DFT results

formula	space group	system	theory	density of states within about 0.4 eV of the Fermi level [states/eV per atom]
CaCu4In	F-43m	-	HSE06	0.316
LaScHfPt2	I-4m2	Zr substituting for Hf, 11.1% Zr	r2SCAN+SOC	0.828
hexagonal Sc6Sb2P	P-62m	In atom occupying a Sb lattice site, 25% In	vdW-DF-cx	1.215
tetragonal Hf2In4Ga	P4/mbm	neutral Ga self-interstitial, 28-atom cell	revTPSS	0.403